Tl9Te7 [C2/m] was studied in r2SCAN+rVV10, where its net magnetic moment μ equals 0.00 Bohr magnetons per atom.
K2CaCu3Sb3 [P63/mcm] was studied in DFT (r2SCAN), where its net magnetic moment μ equals 0.00 Bohr magnetons per atom.
BaPdAl [P4/nmm] was studied in DFT (PBEsol), where its net magnetic moment μ equals 0.00 Bohr magnetons per atom.
ScRuSi [P-62m] was studied in DFT (r2SCAN), where its net magnetic moment μ equals 0.00 Bohr magnetons per atom.
Ba4Mg3Ge20 [Pm-3n] was studied in DFT (r2SCAN), where its net magnetic moment μ equals 0.00 Bohr magnetons per atom.
Within DFT (r2SCAN), thorium(IV) tungstate [I4/m] is found to have a net magnetic moment μ of 0.00 Bohr magnetons per atom.
Within r2SCAN+rVV10, Cu2ZrCl6 [Cm] is found to have a net magnetic moment μ of 0.00 Bohr magnetons per atom.
Ba7Mg26P7 [P4/mmm] was studied in DFT (PBEsol), where its net magnetic moment μ equals 0.01 Bohr magnetons per atom.
Li2MgBi [Fm-3m] was studied in DFT (r2SCAN), where its net magnetic moment μ equals 0.00 Bohr magnetons per atom.
BaCuP [P63/mmc] was studied in r2SCAN+rVV10, where its net magnetic moment μ equals 0.00 Bohr magnetons per atom.
SrSnS2 [P4/mmm] was studied in DFT (r2SCAN), where its net magnetic moment μ equals 0.00 Bohr magnetons per atom.
Within DFT (r2SCAN), Ca2In [Pnma] is found to have a net magnetic moment μ of 0.00 Bohr magnetons per atom.
Li2Hg2AlP3 [Imm2] was studied in DFT (r2SCAN), where its net magnetic moment μ equals 0.00 Bohr magnetons per atom.
Zr2(CN2)N2 [P-3m1] was studied in r2SCAN+rVV10, where its net magnetic moment μ equals 0.00 Bohr magnetons per atom.
BaIBr2 [P-1] was studied in r2SCAN+rVV10, where its net magnetic moment μ equals 0.00 Bohr magnetons per atom.
TiMo2 [I4/mmm] was studied in BEEF-vdW, where its net magnetic moment μ equals 0.00 Bohr magnetons per atom.
AgAlSiTe4 [I-4] was studied in r2SCAN+rVV10, where its net magnetic moment μ equals 0.00 Bohr magnetons per atom.
Within r2SCAN+rVV10, Cs2Mg(SeO3)2 [R-3m] is found to have a net magnetic moment μ of 0.00 Bohr magnetons per atom.
Within DFT (r2SCAN), elpasolite Cs2NaLuCl6 is found to have a net magnetic moment μ of 0.00 Bohr magnetons per atom.
Within DFT (r2SCAN), BaNi2Te2 [I4/mmm] is found to have a net magnetic moment μ of 0.00 Bohr magnetons per atom.
Within DFT (r2SCAN), ScGa3O6 [Pna21] is found to have a net magnetic moment μ of 0.00 Bohr magnetons per atom.
Within DFT (r2SCAN), La2ThBe3Si3 [P63/mcm] is found to have a net magnetic moment μ of 0.00 Bohr magnetons per atom.
K2Lu3Zn6Ge4 [P3m1] was studied in DFT (r2SCAN), where its net magnetic moment μ equals 0.00 Bohr magnetons per atom.
Within r2SCAN+rVV10, cubic perovskite lead(II) titanate is found to have a net magnetic moment μ of 0.00 Bohr magnetons per atom.
Within DFT (r2SCAN), Zn2InO2(BO3) [Pbam] is found to have a net magnetic moment μ of 0.00 Bohr magnetons per atom.
Within r2SCAN+rVV10, Cs2NaSbS4 [C2] is found to have a net magnetic moment μ of 0.00 Bohr magnetons per atom.
Al2CTe [I-42d] was studied in DFT (r2SCAN), where its net magnetic moment μ equals 0.00 Bohr magnetons per atom.
K2Zn5Sb4 [I-42m] was studied in DFT (r2SCAN), where its net magnetic moment μ equals 0.00 Bohr magnetons per atom.
Y4PdTe4 [P-43m] was studied in DFT (r2SCAN), where its net magnetic moment μ equals 0.00 Bohr magnetons per atom.
Within r2SCAN+rVV10, vanadium monoantimonide [Cmcm] is found to have a net magnetic moment μ of 0.00 Bohr magnetons per atom.
Within DFT (PBEsol), Ba2Ru2AuB2 [I4/mmm] is found to have a net magnetic moment μ of 0.00 Bohr magnetons per atom.
Y3MgN [Pm-3m] was studied in r2SCAN+rVV10, where its net magnetic moment μ equals 0.00 Bohr magnetons per atom.